According to revPBE+D3, simple cubic Sb has a mean Fermi velocity of 15.60 10⁵ m/s.
At the PBEsol level, L12 Pt3Ga (Pm-3m) (remark: doubtful) shows a mean Fermi velocity of 3.535 10⁵ m/s.
At the PBEsol level, La1 Pb3 (Pm-3m, cubic) (remark: doubtful) shows a mean Fermi velocity of 5.219 10⁵ m/s.
According to r2SCAN, ordered In0.5Al0.5Sb (Cm, monoclinic) (on the lattice of InGaSb2) (remark: doubtful) has a mean Fermi velocity of 8.783 10⁵ m/s.
At the AM05 level, TiTaRu2 (P4/mmm) (+1% biaxial strain in the (001) plane) shows a mean Fermi velocity of 3.003 10⁵ m/s.
According to LDA, Ag1 Al3 (P4/mmm, tetragonal) (-1% biaxial strain in the (001) plane) (remark: doubtful) has a mean Fermi velocity of 9.819 10⁵ m/s.
At the PBEsol+D3(BJ) level, As1 Cl1 Cu1 Ga1 (R3m, rhombohedral) shows a mean Fermi velocity of 3.982 10⁵ m/s.
At the PBEsol+SOC level, LuIn3 (Pm-3m) (remark: doubtful) shows a mean Fermi velocity of 7.071 10⁵ m/s.
At the LDA level, rock-salt CdSe shows a mean Fermi velocity of 4.506 10⁵ m/s.
According to PBE+D3(BJ), Al1 In1 N1 Sb1 (P3m1, trigonal) (remark: doubtful) has a mean Fermi velocity of 4.003 10⁵ m/s.
According to LAK, CsCl-type IrAl has a mean Fermi velocity of 4.866 10⁵ m/s.
At the r2SCAN level, B2 TiPt (Pm-3m) (remark: doubtful) shows a mean Fermi velocity of 4.055 10⁵ m/s.
According to TPSS, In2 Ni1 Zn1 (P-3m1, trigonal) (remark: doubtful) has a mean Fermi velocity of 8.141 10⁵ m/s.
At the PBE level, Ag (Fm-3m) shows a mean Fermi velocity of 13.90 10⁵ m/s, a shear modulus (Hill average) of 27.87 GPa, a Young's modulus (Hill average) of 75.88 GPa, an elastic constant C11 of 111.3 GPa, an elastic constant C12 of 81.26 GPa and an elastic constant C44 of 42.07 GPa. Measurements on it find a shear modulus of 29 GPa (fcc), a Young's modulus of 80 GPa (fcc, 293 K), a C11 of 122 GPa (cubic, 298 K), a C12 of 93.4 GPa (fcc, 298 K) and a C44 of 46.1 GPa (single crystal).
At the revPBE level, B2 CuPd (Pm-3m, cubic) (+2% biaxial strain in the (001) plane) shows a mean Fermi velocity of 3.641 10⁵ m/s and an energy relative to the unstrained cell of 2.542 meV/atom.
According to PBE+D3, In2 N1 P1 (P-6m2, hexagonal) has a mean Fermi velocity of 2.289 10⁵ m/s.